DFT results

When Sr4SnTe5 in I4/mmm is calculated with r2SCAN+rVV10, the in-plane (ab) electron effective mass is 0.14 m_0.

We ran r2SCAN meta-GGA on Ba5Ru2O9(O2) in C2/c and found that its Ba 5p electron count per atom (filled states) is 5.9, its centre of gravity of the occupied Ba 5p states with respect to the top of the valence band is -11.41 eV, its Ru 4d electron count per atom (filled states) is 5.6, its centre of gravity of the occupied Ru 4d states with respect to the top of the valence band is -4.12 eV, its O 2p electron count per atom (filled states) is 5.0 and its centre of gravity of the occupied O 2p states with respect to the top of the valence band is -2.74 eV.

When Y2Ni3PtGa2 in P3m1 is calculated with r2SCAN meta-GGA, the real part of the relative permittivity at 633 nm is -5.6 and the imaginary part of the dielectric constant at a wavelength of 633 nm is 13.

When ordered ZrBr0.5Cl1.5 in P-6m2 is calculated with r2SCAN+rVV10, the calculated energy gap is 0.7 eV.

We ran r2SCAN+U on PuTiO3Cl in C2/m and found that its calculated energy gap is 1.3 eV.

When Cu5Mn2(PO4)4(OH)2 in P-1 is calculated with r2SCAN+U, the average Bader volume of Cu is 10.2 Å³, the average Bader volume of Mn is 10.7 Å³, the average Bader volume of H is 1.7 Å³, the average Bader volume of P is 2.7 Å³ and the average Bader volume of O is 13.4 Å³.

We ran r2SCAN meta-GGA on Na2TlIrF8 in Cmmm and found that its calculated minimum vertical gap between the valence and conduction bands is 0.53 eV and its bandgap calculated with spin–orbit coupling (SOC) is 0.36 eV.

When SrRhZnGe2 in I-4m2 is calculated with r2SCAN meta-GGA, the worst-axis ρ_0λ is 15.8 ×10⁻¹⁶ Ω m².

When Sc4CS in C2/m is calculated with r2SCAN meta-GGA, the worst-axis ρ_0λ is 28.3 ×10⁻¹⁶ Ω m².

When NiCu3Au4 in Pmmm is calculated with r2SCAN meta-GGA, the average Bader volume of Ni is 10.9 Å³, the average Bader volume of Cu is 10.8 Å³ and the average Bader volume of Au is 17.9 Å³.

We ran r2SCAN+rVV10 on C9H14N2O6 in P21 and found that its energy separation between the two highest valence bands is 0.04 eV.

When DyMoO4Cl in C2/m is calculated with r2SCAN meta-GGA, the electron band mass is 1.50 m_0.